compound  space group  method  R(450 nm) [%]  R(550 nm) [%]  R(633 nm) [%]  R(650 nm) [%]
CaPt2In5  Immm  r2SCAN  59  63  65  66
SrMgRh  I4/mmm  r2SCAN  44  51  54  55
MnCo4  I4/m  r2SCAN  57  59  60  60
Sc2Ti3Zn2  R3m  r2SCAN  54  56  54  55
YFe  P63/mmc  r²SCAN+rVV10  48  47  50  51
Th3SnC  Cmcm  r2SCAN  50  55  58  58
Mg3Ta2Al18  Fd-3m  r2SCAN  68  66  68  68
Zr6ZnGa5  Immm  r2SCAN  46  49  52  52
La3SeS3  R-3  r²SCAN+rVV10  22  19  17  16
MgZrRh  P4/nmm  r2SCAN  57  53  51  52
ScNi2Zn4  I4/mmm  r2SCAN  52  47  54  55
Ba3Au2As4  C2/m  r²SCAN+rVV10  39  38  37  38
BaCu6As2  P4/mmm  r2SCAN  41  48  47  46
SrAg2In  P6_3/mmc  r2SCAN  53  48  54  60
MoRh2Ir  Cmcm  r2SCAN  69  66  65  65
La2Pd4Ga3  Cmce  r2SCAN  47  50  54  55